monoclinic VTaO$_4$ [P2$_1$/c] by LDA => E$_f$ -3.03 eV/atom
orthorhombic Ti$_2$VO$_6$ [C222], substitutional Pd impurity at the vanadium site ($\mathrm{Pd_{V}}$), 1 in 4 by r²SCAN => D(E) averaged from about 0.4 eV below to about 0.4 eV above E$_F$ 0.126 states/eV per atom, spin polarization near E$_F$ 45.46 %, total spin magnetic moment of the cell 1 Bohr magnetons, largest atomic spin magnetic moment 0.631 Bohr magnetons
tetragonal K$_2$LaReN$_4$ [I$\bar{4}$], (100) surface, 6.1 Å film by PBEsol => VBM depth below vacuum 2.80 eV
cubic ZrPtPdIn [F$\bar{4}$3m], (110) surface, 4.6 Å film by HSE12+SOC => D(E) averaged from about 0.2 eV below to about 0.2 eV above E$_F$ 0.506 states/eV per atom
Ca2Cu7Al3 [P2/m] by PBEsol => D(E) averaged from about 0.4 eV below to about 0.4 eV above E$_F$ 0.439 states/eV per atom
tetragonal Mg$_6$MnFeO$_8$ [P4/mmm], substitutional N impurity at the O site (NO) (next to 6 Mg), 1 in 16 by PBEsol => D(E) averaged from about 0.4 eV below to about 0.4 eV above E$_F$ 0.223 states/eV per atom, spin polarization near E$_F$ 89.09 %, total spin magnetic moment of the cell 1.075 Bohr magnetons, largest atomic spin magnetic moment 3.972 Bohr magnetons
monoclinic Fe$_5$Co$_2$Ni [Pm], neutral missing Ni atom (VNi), 32-atom cell by PBEsol => D(E) averaged from about 0.4 eV below to about 0.4 eV above E$_F$ 1.036 states/eV per atom, spin polarization near E$_F$ -37.82 %, total spin magnetic moment of the cell 66.37 Bohr magnetons, largest atomic spin magnetic moment 2.620 Bohr magnetons
SnTeS$_4$, neutral missing Te atom (VTe) in a sheet, 36-atom cell by HLE16 => VBM depth below vacuum 7.77 eV
Ag3O [P-31m], neutral O vacancy, 24-atom cell, O-rich by PBEsol => E$_{form}$ 0.54 eV
triclinic InGa$_3$Al$_2$As$_6$ [P1], neutral As self-interstitial ($\mathrm{As_{i}}$), 24-atom cell by rSCAN => theoretical HOMO-LUMO energy gap ΔE$_{HL}$ 0.000 eV
HfZrCr4 [F-43m], neutral Hf vacancy, 24-atom cell by r²SCAN => average outward displacement of the defect's nearest neighbors -0.001 Å, largest displacement of a host atom 0.155 Å
Ni3Ag3Au2In16 [I222] by PBEsol => E$_f$ -0.10 eV/atom
tetragonal BaRh$_4$Sn$_6$ [I$\bar{4}$2m] by LDA => D(E) averaged from about 0.4 eV below to about 0.4 eV above E$_F$ 0.338 states/eV per atom
orthorhombic InCuHfSe$_3$ [Cmcm], substitutional Pb impurity at the In site (PbIn), 1 in 6 by r2SCAN+rVV10 (remark: doubtful: the moment doesn't fit the electron count, so bands are partly filled on this k-mesh) => theoretical width of the largest electronic gap close to E$_F$ 0.685 eV, theoretical HOMO-LUMO energy gap ΔE$_{HL}$ 0.000 eV
Ag3Pd2Sn [C2] by r2SCAN+SOC => D(E) averaged from about 0.4 eV below to about 0.4 eV above E$_F$ 0.336 states/eV per atom, energy of mixing ΔE$_{mix}$ (reference states: Pd$_5$Sn and Ag$_5$Sn, both in space group R32) -20.68 meV/atom
monoclinic VSn$_2$S$_4$Se$_2$ [C2/m] by BEEF-vdW (remark: doubtful: it includes the strain energy of another functional's geometry) => E$_f$ -0.45 eV/atom
orthorhombic K$_3$F$_2$Br [Immm], (010) surface, 13.1 Å film by PBEsol => surface energy 0.20 J m⁻²
trigonal MgPb$_2$Se$_3$ [P$\bar{3}$m1] by B3PW91 => theoretical width of the largest electronic gap close to E$_F$ 1.055 eV, theoretical HOMO-LUMO energy gap ΔE$_{HL}$ 1.055 eV
Ca2RuIr3Si4 [P-4m2], Y substituting for Ca, 1 in 8 by vdW-DF-C09 => D(E) averaged from about 0.4 eV below to about 0.4 eV above E$_F$ 0.462 states/eV per atom
monoclinic Ti$_2$Nb$_3$Ru$_5$ [C2/m], (100) surface, 12.9 Å film by SevenNet-l3i5 (machine-learned potential) => surface energy 1.52 J m⁻²
tetragonal FeAlGe [I4mm], neutral Al-on-Ge antisite (AlGe), 27-atom cell by r²SCAN => total spin magnetic moment of the cell 8 Bohr magnetons, largest atomic spin magnetic moment 1.234 Bohr magnetons
TaNb2W8 [C2/m], (001) surface, 13.7 Å film by N12 => theoretical bandgap energy 0.00 eV
orthorhombic Sr$_3$Pt$_4$Zn$_4$ [Immm] by r²SCAN => unit-cell edge length a 4.266 Å, b lattice parameter 4.317 Å, c-axis lattice parameter 26.04 Å
cubic MgLaZnIn [F$\bar{4}$3m], (110) surface, 7.7 Å film by MACE-MPA-0 (machine-learned potential) => surface energy 0.66 J m⁻²
YCu6Ge2 [P4/mmm], Pb substituting for Ge, 1 in 8 by PBEsol => substitution energy E$_{sub}$ 1.78 eV
Ti$_3$Ga, (111) slab, about 9 Å thick, with Zn for the outermost Ga by PBEsol => net magnetic moment μ 0.08 μ_B/atom
trigonal Ca$_6$RhPt [P$\bar{3}$1c], neutral missing Pt atom (VPt), 32-atom cell, from the pure elements by vdW-DF-cx (remark: doubtful: it includes the strain energy of another functional's geometry) => E$_{form}$ 1.87 eV
triclinic BiSb$_2$GaTe$_6$ [P1], neutral missing Sb atom (VSb) (site 1 of 2), 30-atom cell, from the pure elements by HSE06+D3(BJ) (remark: doubtful: it includes the strain energy of another functional's geometry) => E$_{form}$ 1.60 eV
YScSe2 [P4/mmm], neutral Y interstitial, 32-atom cell by PBEsol (remark: doubtful: a label or description may not fit the structure that was computed) => D(E) averaged from about 0.4 eV below to about 0.4 eV above E$_F$ 0.510 states/eV per atom
tetragonal MgHf$_2$Ga$_9$ [P4/mmm], substitutional Ti impurity at the Hf site (TiHf), 1 in 8 by r²SCAN => unit-cell edge length a 4.051 Å, c-axis lattice parameter 12.40 Å, average distance from the dopant site to its 12 nearest neighbors 2.840 Å, relative variation of the volume per atom -0.595 %
SrCu2Sn [R-3m] by PET-MAD-S 1.6 (machine-learned potential) => Hill-averaged shear modulus G$_H$ 26.61 GPa, Hill Young's modulus E$_H$ 69.08 GPa, elastic modulus C$_{11}$ 129.3 GPa, elastic modulus C$_{12}$ 57.47 GPa, elastic modulus C$_{13}$ 21.23 GPa, elastic modulus C$_{33}$ 81.38 GPa
monoclinic Ga$_4$AlP$_3$Sb$_2$ [Cm], (010) surface, 4.0 Å film by HSEsol+SOC => theoretical direct gap E$_g$,dir 2.269 eV